Computed values

- WTaAl2 (space group #65): r2SCAN+rVV10 density of states within about 0.2 eV of the Fermi energy 0.566 states/eV per atom, avg. Fermi velocity vF 5.790 10⁵ m/s
- SnPb5Si2 (space group #82): r²SCAN density of states within about 0.2 eV of the Fermi energy 0.144 states/eV per atom
- BiCuO4 (space group Cmmm), -1% biaxial strain in the (001) plane: r²SCAN (remark: without LO-TO splitting) ω_max(Γ) 630 1/cm
- 9R perovskite BaSiO3, +2.4% (11-20) biaxial strain, out-of-plane dimension fixed: HSE12+SOC computed band gap 5.35 eV